First-principles data

DFT (PBEsol) predicts that CuRh2 [#140] has a magnetization M of 0.49 Bohr magnetons per atom.
DFT (PBE) gives Al12Hf3Sc [#99] (under uniaxial strain of -3% in the [001] direction) a lattice constant a of 4.034 Å, a unit-cell edge length c of 16.67 Å, a mass density of 5.535 g/cm3, a mean nearest-neighbour distance of 2.837 Å, a shortest Sc–neighbor distance in the first coordination shell of 2.824 Å and a largest Sc–ligand distance in the first coordination shell of 2.971 Å.
DFT (PBEsol) predicts that Ge6SSe2Te3 [#12] has a formation energy from the elements of -0.15 eV atom⁻¹.
DFT (PBEsol) gives Ta3Si3C5 [#8] ((001) plane strained biaxially by +3%, remaining dimensions unchanged) a mean nearest-neighbour distance of 1.950 Å, a shortest Si–neighbor distance in the first coordination shell of 1.832 Å and a largest Si–ligand distance in the first coordination shell of 2.161 Å.